Simulation summary

GdRu3B2 (space group P6/mmm), (20-21) surface by DFT (r2SCAN) -> work function 3.84 eV